First-principles data

MoTa4Zr [Amm2]
functional: r2SCAN meta-GGA
average DOS within approximately ±0.2 eV of the Fermi level: 1.272 states/eV per atom

Ir2Na2Rb3KBr12 [Cm]
functional: r2SCAN meta-GGA
unit cell dimension a: 18.91 Å
lattice parameter b: 7.414 Å
c lattice constant: 12.84 Å
volumetric mass density: 4.227 g/cm³
mean NN distance: 2.750 Å
lattice angle β of the conventional cell: 132.7 °